DFT results

sodium lithium zinc phosphide (NaLiZn2P2) (space group P63mc, No. 186)
functional: r2SCAN+rVV10
largest coupling of a longitudinal thickness vibration: 20.2 %
largest longitudinal piezoelectric strain coefficient: 28.1 pC/N
largest longitudinal piezoelectric stress coefficient: 0.93 C/m²
largest longitudinal piezoelectric voltage coefficient: 223.3 mV m/N
hydrostatic piezoelectric coefficient: 25.3 pC/N
largest piezoelectric shear coefficient: 24.1 pC/N

platinum scandium chloride (PtSc6Cl10) (space group P-1, No. 2)
functional: r2SCAN+rVV10
calculated Kane energy of the transition across the least direct gap: 0.29 eV

Ca3BN4 (space group Pmmm, No. 47)
functional: DFT (PBEsol)
volume: 14 Å³ per atom

wurtzite-derived ZnSiN2
functional: r2SCAN meta-GGA
density: 4.91 g/cm³
energy above competing phases: -206 meV/atom
cohesive energy: 4.90 eV/atom

Fe3GeTe2 (space group P63/mmc, No. 194)
functional: r2SCAN+rVV10
density: 7.05 g/cm³
energy above competing phases: 18 meV/atom
cohesive energy: 4.05 eV/atom
states at Fermi level: 0.38 per eV per atom
measured: density = 7.3 g/cm³ (hexagonal, calculated from X-ray cell)

ZrAl2Si (space group I4/mmm)
functional: linear response in PBEsol
electron-phonon coupling λ: 0.57

ZrTeS (space group P-3m1, No. 164)
functional: r2SCAN+rVV10
volume: 27 Å³ per atom

SrI2O6 (space group P-3, No. 147)
functional: HSE06 hybrid DFT
calculated band gap: 5.2 eV